Calculated properties

Q: What does DFT (PBEsol) give for CdZnIn$_{4}$O$_{8}$ (space group F$\bar{4}$3m) (remark: without LO-TO splitting)?
A: The highest optical phonon frequency at Γ is 615 cm⁻¹.